Calculated properties

formula  symmetry  case  method  remark  result
Mg2SSe  P4/mmm  (110) surface, 10.6 Å film  PBEsol  -  surface energy 0.40 J/m²
BiVSe4  P2/m  -  PBE+D3(BJ)  -  volume 23.2 Å³ per atom
PbSb2O6-type SrSb2O6  No. 162  (11-20) face, 10.7 Å thick layer  PBE  -  surface energy 1.09 J/m²
HfTi2N3  No. 139  O incorporated on the N sublattice (ON) (next to 4 Hf and 2 Ti), sublattice concentration 1/15  PBEsol  -  substitution energy -1.42 eV
ordered GaP0.5Sb0.5  -  (11-20)-oriented film, ≈8-Å-thick layer, film plane {110} in the underlying cubic frame  PBE  -  ionization energy 4.86 eV
ordered Sn0.9Si0.1  No. 160  Al incorporated on the Sn sublattice (AlSn) (site 1 of 9), 11.1% Al substitution  PBEsol  -  lattice constant a 4.470 Å; lattice constant c 55.59 Å; mean distance from the doped site to its 4 nearest neighbours 2.637 Å; change in volume per atom -3.682 %
ordered SnS1.75Se0.25  No. 160  As incorporated on the S sublattice (AsS) (site 2 of 3), 7.14% As substitution  PBE  doubtful  net spin moment of the cell 0.334 μB; largest spin moment on one atom 0.083 μB
Si5GeN8  Pm  Al substituting for Si (site 1 of 5), 1 in 10  r²SCAN  doubtful: the moment doesn't fit the electron count, so bands are partly filled on this k-mesh  net spin moment of the cell 0.756 μB; largest spin moment on one atom 0.180 μB
MgZn3Cd2O6  No. 8  -  AM05+U  -  electron effective mass 0.18 electron masses
W7Ta  P-4m2  -  r²SCAN  -  volume 16.4 Å³ per atom
MnCo2Ni  No. 25  (110) face, 8.2 Å thick layer  SevenNet-0 (machine-learned potential)  -  surface energy 1.41 J/m²
HfRe2S3Se3  -  two-dimensional (2D) nanosheet  HSE06  doubtful  electron affinity 4.75 eV